Computed values

Formula & Symmetry & System & Theory & Remark & Result \\
\hline
AlB2P3 & P3m1 & Se substituting for P (site 4 of 6), 1 in 18 & vdW-DF-C09 & doubtful: it includes the strain energy of another functional's geometry & substitution energy 0.62 eV \\
Mg2Sc2Cu & I4/mmm, #139 & - & DFT (PBEsol) & - & calculated band gap 0.00 eV \\
Pb4SnS4Se & Cm, #8 & neutral interstitial S (S_{i}), 30-site supercell, all Δμ = 0 relative to the elemental phases & DFT-LDA & doubtful: it includes the strain energy of another functional's geometry & ΔEf 0.48 eV \\
MoCrC2 & P-3m1, #164 & - & hybrid DFT (HSE06) & - & DOS within ~0.4 eV of EF 0.353 states/eV per atom \\